First-principles data

formula  space group  case  theory  result
Th₃TlC(110)  Pm3̄m, cubic  -  r2SCAN+rVV10  surface energy γ 1.47 J/m²
åkermanite-type Ba₂MnGe₂O₇(001)  -  -  r2SCAN+U  surface energy γ 0.88 J/m²
Pd₃₂C  Pm3̄m, cubic  no spin  DFT (r2SCAN)  calculated density 11.68 g/cm³; atomization energy per atom 4.18 eV per atom; electronic DOS g(EF) 1.827 per eV per atom
NdAsO₄ (neodymium arsenate)  I4₁/amd, tetragonal  C_{As} defect  derived from HSE06, and from the study of a defect (r2SCAN+rVV10, against HSE06's band edges, with one trapped carrier's self-interaction removed)  formation energy of ionized C at the VBM 5.46 eV